Computed values

K1 S3 V1 (space group P21/m, #11); r2SCAN+rVV10; color coordinate L*: 63; a* (CIELAB colour): -2; CIELAB b* (+ yellow, − blue): 1; CIELAB chroma C*: 3
Ag1 Bi1 Cr2 O8 (space group I-4, #82); r2SCAN; theoretical direct band gap: 1.56 eV; theoretical band gap including spin-orbit coupling: 1.35 eV